First-principles data

formula & symmetry & case & experimental value & method & remark & result \\
\hline
ZrRuN & P4/nmm & - & - & SevenNet-l3i5 (machine-learned potential) & doubtful: the cell is unstable against strain in DFT & single-crystal elastic constant C11 142.9 GPa; single-crystal elastic constant C12 148.1 GPa; single-crystal elastic constant C13 81.99 GPa; single-crystal elastic constant C33 248.4 GPa; single-crystal elastic constant C44 39.43 GPa \\
galena (lead sulphide) & - & at 1 gigapascals & PbS (galena, Fm-3m) at ambient pressure: bulk modulus = 59.3 GPa & DFT-LDA & - & bulk elastic modulus 70 GPa \\
CdP2O6 & P-31m & - & - & DFT-LDA & doubtful & hole effective mass (harmonic mean over directions) 1.101 m₀ \\
tetragonal Al2PSb & P-4m2 & +1.2% [110] uniaxial strain & - & DFT (PBEsol) & - & lowest zone-center optical phonon frequency (negative if imaginary) 90.33 1/cm; mean phonon thermal conductivity κ_ph at a temperature of 300 K 32.49 W m-1 K-1; 300 K lattice thermal conductivity (LTC) transverse to the c axis 36.33 W m-1 K-1; κ_L,c(300 K) 24.81 W m-1 K-1; direction-averaged lattice contribution to the thermal conductivity at room temperature with every element isotopically pure 33.29 W m-1 K-1 \\
AlB2-type tantalum diboride & - & - & Debye temperature = 452 K (calorimetric, low temperature, acoustic modes only convention, low-temperature heat capacity) & DFT (PBEsol) & - & Debye characteristic temperature from elastic data 655.5 K \\
trigonal AlCuPt & P3m1 & - & - & DFT (PBEsol) & - & ρ 11.44 g/cm^3; nearest-neighbor distance averaged over all atoms 2.544 Å; a 2.804 Å; c lattice constant 6.090 Å; ⟨d_NN⟩ (Pt site, 12-fold coordination) 2.718 Å \\
tetragonal Al2GaAs2Sb & I-4m2 & - & - & DFT (PBEsol) & without LO-TO splitting & highest-frequency Γ mode without LO–TO splitting 365 1/cm \\
LiPN2 & I-42d & +2% uniaxial strain along [100] & - & DFT (PBEsol) & doubtful & hole effective mass (harmonic mean over directions) 1.163 m₀ \\